First-principles data

According to r2SCAN meta-GGA, 4H-SiC (P63mc) with a substitutional P concentration of 1.0×10²¹/cm³ (2.08% of C lattice sites) (ordered array of neutral impurities on hexagonal (h) sites, 4 nearest-neighbor Si, pure host's r2SCAN lattice, local symmetry 3m, spin-orbit coupling neglected) (remark: not checked against measurements; another form is close in energy, and other methods may prefer it) has a shift on doping of the lowest level into which the conduction band edge splits of -0.258 eV, a spectral weight of the lowest level into which the conduction band edge splits of 28 %, a shift on doping of the second-lowest level into which the conduction band edge splits of -0.033 eV and a spectral weight of the second-lowest level into which the conduction band edge splits of 71 %.
According to ωB97M-V//ωB97X-D3(BJ), the gas-phase dissociation GeF3 → GeF2 + F (remark: not checked against measurements) has a bond dissociation energy at 0 K of 2.77 eV.
According to HSE06 on r²SCAN geometries, an O atom (bonded to 1 In and 2 Ga; 3.11 Å from the defect) at an O vacancy (charge +2; the missing O was bonded to 1 In, 1 Ga and 2 Zn; nearest metals Zn at 2.3 Å, In at 2.7 Å, Zn at 2.7 Å, Ga at 2.9 Å and Ga at 3.3 Å) in amorphous In-Ga-Zn-O (In:Ga:Zn = 3:1:2) (remark: such values missed their lab check; a learned potential made the glass) has a quadrupole coupling C_Q of ¹⁷O of 5.46 MHz.
According to CCSD(T)//ωB97X-D3(BJ), the gas-phase dissociative electron attachment e⁻ + C6H5Cl → C6H4Cl⁻ (SMILES Clc1[c]cccc1) + H (parent molecule: chlorobenzene) (remark: not checked against measurements) has a thermochemical threshold energy at 0 K of 3.12 eV.
According to scalar-relativistic LDA, an isolated neutral Sr–Nb atom pair (state: lowest found, energy reference: free atoms) (remark: not checked against measurements) has an interaction energy (2.2 Å apart) of -0.387 eV, an interaction energy (2.4 Å apart) of -1.164 eV and an interaction energy (2.6 Å apart) of -1.522 eV.
According to HSE06 on r²SCAN geometries, an O atom (bonded to 2 In and 1 Ga at 1.87 to 2.14 Å) in amorphous In-Ga-Zn-O (In:Ga:Zn = 2:1:1) (quenched sample no. 6, free of defects) (remark: such values missed their lab check; a learned potential made the glass) has a quadrupole coupling C_Q of ¹⁷O of 5.23 MHz.
At the rev-vdW-DF2 level, Ir(CH$_2$CHCH) adsorbed on the Ir (211) facet (remark: this method missed its lab check) shows a formation energy (against Ir(s), CH4(g) and H2(g)) of 1.96 eV.
According to PBE0-D3(BJ)/SMD//B3LYP-D4, the aqueous cleavage of the Al-O bond of AlF2(H2O)-OAl(OH)2(H2O) (a cluster model of Al2O3) by F⁻ (3 further explicit waters, etchant at 1 mol/L, a path on which the metal first binds the new group) (remark: this method missed its lab check; the metal has fewer neighbors than in many solids, so may react far more easily than its film; the metal may hold too few waters; ωB97M-V's barriers on metals are below measured ones; forms with a further bridge, which can be much lower, were left out) has a Gibbs energy barrier at 25 °C (largest rise from the reactants or any minimum reached first) of 34.3 kJ/mol and a log10 of the Eyring rate per bond in s⁻¹ (25 °C, 1 mol/L of etchant) of 6.8.
At the DD-PBE0 on HSE06 geometries level, Mn on Ga's site in wurtzite GaN [P63mc] (charge +2, spin 1, about C3v symmetry, nucleus: Mn with 4 N at 1.81 Å, part of the defect and with the most spin) shows a net spin on the atom (in its Voronoi cell) of 2.102 electrons.
At the DLPNO-CCSD(T)/CBS//B3LYP-D4 plus ωB97M-V/SMD solvation level, the wet-etch step in which aqueous H$_3$O⁺ hydrolyzes the Si-C bond of a Si(OH)$_3$-CH$_2$SiH$_3$ cluster representing SiC or SiCO (extra explicit waters: 2, etchant: 1 M, mechanism: direct (no adduct), path: alternative to the lowest found) (remark: this method missed its lab check; probably too high, as the hydronium must stay beside the bond) shows a Gibbs energy barrier at 25 °C (largest rise from the reactants or any minimum reached first) of 155.7 kJ/mol.
According to r2SCAN meta-GGA, a Zn atom (neighbours O at 1.80, 1.87 and 2.01 Å; nearest metal In at 2.81 Å; 2.45 Å from the defect) at an O vacancy (charge +2; the missing O was bonded to 3 In and 1 Zn; nearest metals In at 2.1 Å, In at 2.2 Å, Zn at 2.4 Å, In at 2.8 Å and Zn at 3.5 Å) in amorphous In-Ga-Zn-O (In:Ga:Zn = 1:1:2) (remark: such values missed their lab check; a learned potential made the glass; includes a lasting rearrangement of the glass) has a quadrupole coupling C_Q of ⁶⁷Zn of 49.6 MHz and a field-gradient asymmetry η of 0.76.
According to optB88-vdW//PBE0-D3(BJ), the gas-phase reaction Ni(iPr-dad)2 → Ni(iPr-dad) + iPr-dad (iPr-dad: 1,4-diisopropyl-1,4-diazabutadiene) (remark: not checked against measurements; a ground state's spin is unsure) has a reaction enthalpy at 298 K of 282.2 kJ/mol.